Computed values

Within HISS, antimony on the zinc site (SbZn) in B4 ZnO (total spin moment of 0 μB in the +3 charge state and 1 μB in the +2 charge state, with a metastable structure in the +3 charge state) (remark: one charge is never the lowest (negative U); such values missed their lab check) is found to have a lattice relaxation energy in charge state +3, starting from the relaxed structure of charge state +2 of 1.15 eV, a S (q = +3, from the q = +2 geometry) of 20, a 1D effective phonon energy ħΩ, charge +3, +3/+2 CCD of 54 meV, a 1D effective phonon energy ħΩ, charge +2, +3/+2 CCD of 46 meV and an emission bandwidth at 0 K for hole capture by a center of charge +2 of 0.59 eV.